Simulation summary

Crystal	Case	Functional	Remark	Result
clean ruthenium (0001) surface	reaction [C6H17N2Si]* + Ta(NMe2)5 → NMe2* + [C6H17N2Si]Ta(NMe2)4* (Ta(NMe2)5 = pentakis(dimethylamido)tantalum) at a full inhibitor layer of bis(dimethylamino)dimethylsilane (bound by SiMe2(NMe2)2 → SiC6H17N2* + ½ H2; 1.9 per nm²), 1.57 nm² cell	r2SCAN+rVV10	not checked against measurements; from a constrained structure, not a true saddle	saddle-point energy relative to the isolated reactants 2.66 eV; energy barrier with respect to the adsorbed state 3.38 eV
bare W(110)	reaction [C4H7O]* + MoO2Cl2 → Cl* + [C4H7O]MoO2Cl* at a full inhibitor layer of butanal (bound by butanal → C4H7O* + ½ H2; 4.0 per nm²), 1.48 nm² cell	rev-vdW-DF2//r2SCAN+rVV10	not checked against measurements; a higher saddle may lie on the way	saddle-point energy relative to the isolated reactants -0.10 eV; energy barrier with respect to the adsorbed state 1.00 eV
amorphous SiO2 with 4.1 OH per nm²	reaction O-H* + ZrCl4 → O-ZrCl3* + HCl at a full inhibitor layer of (dimethylamino)trimethylsilane (bound by SiMe3(NMe2) + H* → SiC3H9* + C2H7N; 2.8 per nm²), 1.45 nm² cell	rev-vdW-DF2//r2SCAN+rVV10	not checked against measurements; one patch of a glass that a learned potential made; the slab has a lower form	saddle-point energy relative to the isolated reactants 0.85 eV; energy barrier with respect to the adsorbed state 1.28 eV; ΔE_TS, inhibited minus uninhibited surface, each at its best site 1.31 eV; reaction energy with the products still adsorbed, referenced to the separated reactants 0.67 eV; energy of the separated products relative to the separated reactants 0.39 eV
amorphous Si3N4 surface with 4.3 NH2 nm⁻² and 4.3 NH nm⁻²	reaction [C4H10N]H* + RuO4 → [C4H10N]ORuO2(OH)* at a full inhibitor layer of butylamine (bound by BuNH2 → C4H11N*; 1.7 per nm²), less one molecule per cell,, 1.16 nm² cell	HSE06-D3(BJ)//r2SCAN+rVV10	not checked against measurements; a higher saddle may lie on the way; a lower path may exist; an unconfirmed saddle; its edge-sharing tetrahedra may be unusually reactive; one patch of a glass that a learned potential made; the slab has a lower form	saddle-point energy relative to the isolated reactants 0.07 eV
a-Al2O3 with an OH site density of 7.2 sites/nm²	reaction O-H* + MoOCl4 → O-MoOCl3* + HCl at a full inhibitor layer of (dimethylamino)trimethylsilane (bound by SiMe3(NMe2) + H* → SiC3H9* + C2H7N; 2.7 per nm²), 1.11 nm² cell	rev-vdW-DF2//r2SCAN+rVV10	not checked against measurements; one patch of a glass that a learned potential made; the slab has a lower form	saddle-point energy relative to the isolated reactants 0.77 eV; energy barrier with respect to the adsorbed state 1.39 eV; ΔE_TS, inhibited minus uninhibited surface, each at its best site 1.76 eV; reaction energy with the products still adsorbed, referenced to the separated reactants 0.59 eV; energy of the separated products relative to the separated reactants 0.53 eV